{"formula": "Sn2HgO2Cl2", "sg": "C2/m, #12", "xc": "r2SCAN", "bulk modulus B [GPa]": 22}
{"formula": "BaInP", "sg": "P4/nmm, #129", "xc": "PBEsol", "bulk modulus B [GPa]": 35}
{"formula": "Co2CuAl4", "sg": "I4/mmm, #139", "xc": "MACE-MPA-0 (machine-learned potential)", "bulk modulus B [GPa]": 121}
{"formula": "Ir2AuZn3", "sg": "P2/m, #10", "xc": "HSE06", "bulk modulus B [GPa]": 191}
{"formula": "Pd4Ag3", "sg": "Immm", "xc": "r2SCAN", "bulk modulus B [GPa]": 146}
{"formula": "Ba4CuAu2", "sg": "C2/m, #12", "xc": "r2SCAN", "bulk modulus B [GPa]": 21}
{"formula": "AlInGa6As2Sb6", "sg": "Cm", "xc": "PET-MAD-S 1.6 (machine-learned potential)", "bulk modulus B [GPa]": 51}
{"formula": "ScSbSe2Te", "sg": "Cm", "xc": "rVV10", "bulk modulus B [GPa]": 35}
{"formula": "Ca6AuAg", "sg": "I4/mmm", "xc": "PET-OMAD-S (machine-learned potential)", "bulk modulus B [GPa]": 26}
{"formula": "Y2Pd2Au", "sg": "P4/mbm", "xc": "PET-OMAD-S (machine-learned potential)", "bulk modulus B [GPa]": 99}
{"formula": "Au3Cu2", "sg": "C2/m", "xc": "PET-MAD-S 1.6 (machine-learned potential)", "bulk modulus B [GPa]": 128}
{"formula": "La2Pt4Al3Sn", "sg": "P-4m2, #115", "xc": "PBEsol", "bulk modulus B [GPa]": 124}
{"formula": "Rh2Ni2AsP", "sg": "P4mm, #99", "xc": "PBEsol", "bulk modulus B [GPa]": 232}
{"formula": "BaMgPb", "sg": "P4/nmm", "xc": "r2SCAN", "bulk modulus B [GPa]": 31}
{"formula": "BaCuMnSe3", "sg": "Cmcm, #63", "xc": "MACE-MPA-0 (machine-learned potential)", "bulk modulus B [GPa]": 46}
{"formula": "Ni4SnGeS8", "sg": "F-43m", "xc": "LDA", "bulk modulus B [GPa]": 105}
{"formula": "MgSc2SnO6", "sg": "P-3m1", "xc": "MACE-MPA-0 (machine-learned potential)", "remark": "doubtful: it relaxed to a cell whose proportions differ from the given one's by over 8%", "bulk modulus B [GPa]": 53}
{"formula": "Zn3Al3As2PS3", "sg": "Cm, #8", "xc": "r2SCAN", "bulk modulus B [GPa]": 78}
{"formula": "Ba2La2SiGe3", "sg": "Cm, #8", "xc": "MACE-MPA-0 (machine-learned potential)", "bulk modulus B [GPa]": 36}
{"formula": "CsRbCa2H6", "sg": "Fm-3m, #225", "xc": "HSE06", "bulk modulus B [GPa]": 25}
{"formula": "Ca6SeTe5", "sg": "C2/m, #12", "xc": "PBEsol", "bulk modulus B [GPa]": 42}
{"formula": "Si8C2Sn3Ge3", "sg": "C2, #5", "xc": "PET-OMAD-S (machine-learned potential)", "bulk modulus B [GPa]": 81}
{"formula": "Hf4O", "sg": "Fdd2, #43", "xc": "PBEsol", "bulk modulus B [GPa]": 147}
{"formula": "Cs2AgFeCl6", "sg": "Fm-3m, #225", "xc": "PBEsol", "remark": "not the ground state", "bulk modulus B [GPa]": 36}
{"formula": "Cu4SnPb7", "sg": "P-43m, #215", "xc": "r2SCAN", "bulk modulus B [GPa]": 57}
{"formula": "Ba5CaO6", "sg": "C2/m, #12", "xc": "rigid-ion Morse (force field)", "bulk modulus B [GPa]": 62}
{"formula": "Sr2Ag6In", "sg": "P-3m1", "xc": "PBEsol", "bulk modulus B [GPa]": 62}
{"formula": "TaRu3Co2Al4", "sg": "Amm2, #38", "xc": "PET-OMat-S (machine-learned potential)", "bulk modulus B [GPa]": 196}
{"formula": "KTlCl2", "sg": "Fm-3m", "xc": "PET-OMat-S (machine-learned potential)", "bulk modulus B [GPa]": 21}
{"formula": "V3W3Mo", "sg": "P-1, #2", "xc": "MACE-MPA-0 (machine-learned potential)", "bulk modulus B [GPa]": 285}
{"formula": "AgBC4N4", "sg": "P-43m, #215", "xc": "PET-MAD-S 1.6 (machine-learned potential)", "bulk modulus B [GPa]": 42}
{"formula": "RuNi2Cu2", "sg": "R-3m, #166", "xc": "SevenNet-0 (machine-learned potential)", "bulk modulus B [GPa]": 164}